Computed values

CsTi3Si2O(PO4)6 (space group C2/c)
functional: r2SCAN+U
mean Bader atomic volume of cesium: 37.5 Å³
mean Bader atomic volume of titanium: 7.2 Å³
mean Bader atomic volume of silicon: 2.7 Å³
mean Bader atomic volume of phosphorus: 2.7 Å³
mean Bader atomic volume of oxygen: 16.2 Å³

KNaPdTe2 (space group Cmc21)
functional: r2SCAN+rVV10
mean Bader atomic volume of potassium: 21.1 Å³
mean Bader atomic volume of sodium: 11.2 Å³
mean Bader atomic volume of palladium: 26.2 Å³
mean Bader atomic volume of tellurium: 44.8 Å³

Y6MgCo2 (space group Immm)
functional: DFT (r2SCAN)
mean Bader atomic volume of yttrium: 23.2 Å³
mean Bader atomic volume of magnesium: 33.8 Å³
mean Bader atomic volume of cobalt: 30.7 Å³

MgPuF5 (space group C2/c)
functional: r2SCAN+U
mean Bader atomic volume of magnesium: 4.5 Å³
mean Bader atomic volume of plutonium: 18.6 Å³
mean Bader atomic volume of fluorine: 16.5 Å³

ZnZr4N2S (space group P-6m2)
functional: DFT (r2SCAN)
mean Bader atomic volume of zinc: 23.9 Å³
mean Bader atomic volume of zirconium: 13.7 Å³
mean Bader atomic volume of nitrogen: 12.7 Å³
mean Bader atomic volume of sulfur: 20.3 Å³

V2Ni9Ge (space group P4/mmm)
functional: DFT (r2SCAN)
mean Bader atomic volume of vanadium: 9.1 Å³
mean Bader atomic volume of nickel: 11.2 Å³
mean Bader atomic volume of germanium: 12.7 Å³

La3YGe2C (space group Immm)
functional: DFT (r2SCAN)
mean Bader atomic volume of lanthanum: 25.0 Å³
mean Bader atomic volume of yttrium: 16.4 Å³
mean Bader atomic volume of germanium: 42.0 Å³
mean Bader atomic volume of carbon: 17.4 Å³

V3W4Cr (space group P4/mmm)
functional: DFT (r2SCAN)
mean Bader atomic volume of vanadium: 10.0 Å³
mean Bader atomic volume of tungsten: 18.2 Å³
mean Bader atomic volume of chromium: 11.0 Å³

Zr2Pt9Sn (space group P4/mmm)
functional: DFT (r2SCAN)
mean Bader atomic volume of zirconium: 11.4 Å³
mean Bader atomic volume of platinum: 17.6 Å³
mean Bader atomic volume of tin: 14.0 Å³

Na2HfSe3 (space group C2/m)
functional: DFT (r2SCAN)
mean Bader atomic volume of sodium: 9.4 Å³
mean Bader atomic volume of hafnium: 13.4 Å³
mean Bader atomic volume of selenium: 36.6 Å³

La2MgRh3P4 (space group P-4m2)
functional: DFT (r2SCAN)
mean Bader atomic volume of lanthanum: 20.4 Å³
mean Bader atomic volume of magnesium: 5.6 Å³
mean Bader atomic volume of rhodium: 18.2 Å³
mean Bader atomic volume of phosphorus: 19.0 Å³

Mg2AgAu3 (space group C2/m)
functional: DFT (r2SCAN)
mean Bader atomic volume of magnesium: 5.9 Å³
mean Bader atomic volume of silver: 23.2 Å³
mean Bader atomic volume of gold: 23.6 Å³

Cs3TlGe2O7 (space group C2/c)
functional: DFT (r2SCAN)
mean Bader atomic volume of cesium: 36.4 Å³
mean Bader atomic volume of thallium: 18.5 Å³
mean Bader atomic volume of germanium: 8.1 Å³
mean Bader atomic volume of oxygen: 18.0 Å³

praseodymium oxyiodide (space group P4/nmm)
functional: r2SCAN+rVV10
mean Bader atomic volume of praseodymium: 18.8 Å³
mean Bader atomic volume of oxygen: 13.5 Å³
mean Bader atomic volume of iodine: 45.3 Å³

HfVGa (space group Imma)
functional: DFT (r2SCAN)
mean Bader atomic volume of hafnium: 17.1 Å³
mean Bader atomic volume of vanadium: 14.4 Å³
mean Bader atomic volume of gallium: 19.1 Å³

Ba5GaAt5 (space group C2/m)
functional: r2SCAN+rVV10
mean Bader atomic volume of barium: 32.7 Å³
mean Bader atomic volume of gallium: 60.2 Å³
mean Bader atomic volume of astatine: 62.5 Å³

HfCuZn4 (space group P4/mmm)
functional: DFT (r2SCAN)
mean Bader atomic volume of hafnium: 16.4 Å³
mean Bader atomic volume of copper: 13.1 Å³
mean Bader atomic volume of zinc: 14.6 Å³

CaIr2GaGe (space group P4/nmm)
functional: DFT (r2SCAN)
mean Bader atomic volume of calcium: 13.0 Å³
mean Bader atomic volume of iridium: 23.8 Å³
mean Bader atomic volume of gallium: 14.0 Å³
mean Bader atomic volume of germanium: 14.9 Å³

Zn(HSO4)2 (space group P21/c)
functional: DFT (r2SCAN)
mean Bader atomic volume of zinc: 8.6 Å³
mean Bader atomic volume of hydrogen: 1.6 Å³
mean Bader atomic volume of sulfur: 3.5 Å³
mean Bader atomic volume of oxygen: 15.6 Å³

Pd6AuZn2 (space group P4_2/mnm)
functional: DFT (r2SCAN)
mean Bader atomic volume of palladium: 15.6 Å³
mean Bader atomic volume of gold: 17.7 Å³
mean Bader atomic volume of zinc: 11.3 Å³

MgZn2Al6 (space group C2/m)
functional: DFT (r2SCAN)
mean Bader atomic volume of magnesium: 5.9 Å³
mean Bader atomic volume of zinc: 19.0 Å³
mean Bader atomic volume of aluminum: 17.1 Å³

Y3PTe2 (space group C2/m)
functional: r2SCAN+rVV10
mean Bader atomic volume of yttrium: 16.4 Å³
mean Bader atomic volume of phosphorus: 32.2 Å³
mean Bader atomic volume of tellurium: 39.7 Å³

ordered Mg0.5Cd0.5Se (space group P3m1)
functional: r2SCAN+rVV10
mean Bader atomic volume of magnesium: 6.5 Å³
mean Bader atomic volume of cadmium: 21.5 Å³
mean Bader atomic volume of selenium: 35.1 Å³

Ba8BiSb3Br4 (space group R-3m)
functional: r2SCAN+rVV10
mean Bader atomic volume of barium: 31.4 Å³
mean Bader atomic volume of bismuth: 60.5 Å³
mean Bader atomic volume of antimony: 59.0 Å³
mean Bader atomic volume of bromine: 44.9 Å³

Ti5NbRh2 (space group I4/mmm)
functional: DFT (r2SCAN)
mean Bader atomic volume of titanium: 11.7 Å³
mean Bader atomic volume of niobium: 20.6 Å³
mean Bader atomic volume of rhodium: 23.4 Å³

Ba5Si2Bi (space group I4/mcm)
functional: DFT (r2SCAN)
mean Bader atomic volume of barium: 33.8 Å³
mean Bader atomic volume of silicon: 41.5 Å³
mean Bader atomic volume of bismuth: 60.8 Å³

NaCoNp2S4 (space group Cmcm)
functional: DFT (r2SCAN)
mean Bader atomic volume of sodium: 10.8 Å³
mean Bader atomic volume of cobalt: 13.7 Å³
mean Bader atomic volume of neptunium: 20.6 Å³
mean Bader atomic volume of sulfur: 29.8 Å³

Pb3TeO6 (space group R-3)
functional: DFT (r2SCAN)
mean Bader atomic volume of lead: 23.5 Å³
mean Bader atomic volume of tellurium: 8.8 Å³
mean Bader atomic volume of oxygen: 15.1 Å³

CsTlAg2F6 (space group R3)
functional: DFT (r2SCAN)
mean Bader atomic volume of cesium: 34.6 Å³
mean Bader atomic volume of thallium: 15.8 Å³
mean Bader atomic volume of silver: 20.4 Å³
mean Bader atomic volume of fluorine: 15.5 Å³

LaCe2Cu2Al7 (space group R-3m)
functional: DFT (r2SCAN)
mean Bader atomic volume of lanthanum: 22.4 Å³
mean Bader atomic volume of cerium: 22.4 Å³
mean Bader atomic volume of copper: 21.1 Å³
mean Bader atomic volume of aluminum: 17.8 Å³

Ca3MgSn (space group Cmcm)
functional: DFT (r2SCAN)
mean Bader atomic volume of calcium: 17.9 Å³
mean Bader atomic volume of magnesium: 41.5 Å³
mean Bader atomic volume of tin: 57.2 Å³

Ta4Ir5Ga (space group Pmmm)
functional: DFT (r2SCAN)
mean Bader atomic volume of tantalum: 12.6 Å³
mean Bader atomic volume of iridium: 18.7 Å³
mean Bader atomic volume of gallium: 11.5 Å³